| Compound | Space group | System | Functional | Remark | Result |
|---|---|---|---|---|---|
| Pb7S6Se | C2/m | neutral Pb vacancy (site 4 of 4), 28-atom cell, from the pure elements | PBE | - | defect formation energy 2.32 eV |
| (100)-oriented rutile rhodium dioxide surface | - | 6.7 Å thick film | PBE | - | work function 6.30 eV |
| trigonal hafnium tin sulfide (HfSnS4) | P-3m1 | neutral antisite S on the Sn sublattice, 24 atoms per supercell | rSCAN | - | calculated widest gap near the Fermi level 1.278 eV; calculated gap between filled and empty levels 1.278 eV |
| monoclinic ordered W0.5Mo0.5Te1.25S0.25Se0.5 | Cm | neutral Te-site vacancy (site 5 of 5), 24 atoms per supercell | LDA | - | calculated widest gap near the Fermi level 0.289 eV; calculated gap between filled and empty levels 0.289 eV |
| monoclinic lithium silver tantalum telluride (LiAgTa2Te6) | C2/m | (010) face, 5.5 Å thick film | PBE | doubtful: the gap is so narrow that the bands may be crossed or inverted | calculated band gap 0.12 eV |
| tungsten disulfide (WS2) | - | neutral S-site vacancy in a sheet, 36 atoms per supercell | PBE | - | electron affinity 4.40 eV |
| (110)-oriented cubic Nb-Ru-Al compound NbRu2Al surface | Fm-3m | 4.4 Å thick film | PBEsol | - | density of states within about 0.2 eV of the Fermi level 0.846 states/eV per atom |
| ordered YCI0.5Br0.5 | - | Cl substituting for Br in a sheet, 1 of 4 replaced | PET-MAD-S 1.6 (machine-learned potential) | - | substitution energy -0.42 eV |
| monoclinic WGeSi | Cm | neutral Si-site vacancy (next to 5 Ge and 5 W), 36 atoms per supercell | r²SCAN | - | density of states within about 0.4 eV of the Fermi level 0.296 states/eV per atom |
| chromium thiophosphate (CrPS4) | - | 2D sheet | LAK | - | ionization potential 6.30 eV |
| In2GaAlN4 | Pm | Cd substituting for Al, 1 in 4 | PBE | doubtful: the moment doesn't fit the electron count, so bands are partly filled on this k-mesh | net spin moment of the cell 0.717 μB; largest spin moment on one atom 0.088 μB |
| ReO3-type tungsten trioxide | - | neutral W-site vacancy, 32 atoms per supercell | r²SCAN | - | mean outward shift of the defect site's first shell of neighbours 0.007 Å; largest shift of a host atom 0.007 Å |
| rhombohedral ordered ScGa0.5Al0.5O3 | R3 | - | PBE | - | energy of mixing from Sc3AlO6 and Ga3AlO6 in the R3 structure 9.482 meV/atom |
| tetragonal ordered Si2Sn0.5Ge0.5C | I-4 | - | HSE06 | - | calculated band gap 0.62 eV |
| rhombohedral SnBiSbTe4 | R3m | 2D sheet, 1-layer-thick film | rev-vdW-DF2 | - | electron affinity 4.52 eV |
| trigonal tantalum niobium carbide (TaNbC) | P3m1 | (11-20) face, 4.7 Å thick film | PBEsol | - | density of states within about 0.2 eV of the Fermi level 0.821 states/eV per atom |
| InGa2P3 | P63mc | (10-10) surface, 10.2 Å film | AM05 | - | electron affinity 3.75 eV |
| monoclinic Pt3SSe5 | Cm | Sb substituting for Se (site 5 of 5), 1 of 15 replaced | r²SCAN+D3(BJ) | - | substitution energy 0.01 eV |
| (110)-oriented modified-fluorite ruthenium dioxide surface | - | 3.4 Å thick film | PBEsol | - | density of states within about 0.2 eV of the Fermi level 0.829 states/eV per atom |
| tetragonal ordered Mg0.6Zn0.4O | I4/mmm | neutral antisite Zn on the Mg sublattice (site 2 of 2), 50-atom cell, chemical potentials of the pure elements | WC | doubtful: it includes the strain energy of another functional's geometry | defect formation energy 2.52 eV |
| trigonal MgCdPI | P3m1 | -1% biaxial strain in the (0001) plane, indexed on the ordered cell | LDA | doubtful: the k-mesh, or the interpolation on it, may be too coarse | calculated widest gap near the Fermi level 0.706 eV |
| monoclinic ordered Hf0.5Zr0.5O2 | Pc | - | SevenNet-l3i5 (machine-learned potential) | - | volume 11.6 Å³ per atom |
| Cd6S3TeSe2 | P31m | - | r²SCAN | doubtful: it includes the strain energy of another functional's geometry | energy of formation -0.72 eV per atom |
| tetragonal ordered CdS0.5Se0.5 | P4/mmm | - | LDA | doubtful | density of states within about 0.2 eV of the Fermi level 0.164 states/eV per atom |